First-principles data

When interstitial H in hexagonal ordered LaI1.5Br1.5 (P-6) is calculated with the study of a defect in HSE06 (on r2SCAN+rVV10's structures), the defect's acceptor level by HSE06, above the valence-band top is 2.29 eV, the defect's deepest level by HSE06, from the nearer band edge is 1.48 eV and the interstitial hydrogen's donor level below the conduction-band bottom, by HSE06 is 1.48 eV.
We ran r²SCAN on tetragonal Nb2FeNiSi2 (I-42d) and found that its calculated least direct gap is 0.92 eV.
We ran r²SCAN on Ba2PtAg (P21/m) and found that its formation energy is -0.58 eV/atom.
When the (331) full-Heusler Fe2TiSi surface (NM calculation) is calculated with r²SCAN, the work function is 4.08 eV.
We ran PBE on the (10-12) surface of NiAs-type ScTe (P63/mmc) and found that its work function is 3.28 eV.
When tetragonal CsN3 (P4/mmm) is calculated with r2SCAN+rVV10, the volume is 22.0 Å³/atom.
When hexagonal NaScO2 (P63/mmc) is calculated with r²SCAN, the density is 3.53 g/cm³ and the cohesive energy is 5.79 eV/atom.
We ran r²SCAN on the (100) surface of La2ON (I41/amd) and found that its work function is 2.01 eV.
When the (001) orthorhombic AcPd2B surface (Cmcm) is calculated with r²SCAN, the surface energy is 0.98 J/m2.
We ran r2SCAN+rVV10 on hexagonal InAs4O6I (P6/mmm) and found that its volume is 18.4 Å³/atom.
We ran PBEsol on Si: silicon with 2 Cu and 1 Si added, structure 20ad9c and found that its energy from the start is -1.41 eV.
We ran r2SCAN+rVV10 on orthorhombic ThTiF8 (Amm2) and found that its calculated band gap is 3.81 eV.
We ran PBE on β-WP2 and found that its formation energy is -0.41 eV/atom.
We ran RPBE on the (001) surface of Ca2SmIr2 (C2/m) and found that its adsorption energy of N by RPBE is -0.45 eV.
When LaMgAlS4 (Ama2) is calculated with r²SCAN, the volume is 22.9 Å³/atom.
When GaSb–AlSb alloy (40% AlSb) doped with Zn to 10^18.9 cm⁻³, grown at 440 °C, anion share 0.5 and a hydrogen partial pressure of 10^−3 bar, with a post-growth anneal at 350 °C is calculated with HSE (33% exact exchange) defect energies in mass action, the log10 of the holes per cm³ is 18.90, the log10 of the solubility per cm³ is 19.97 and the supersaturation is -0.350 eV.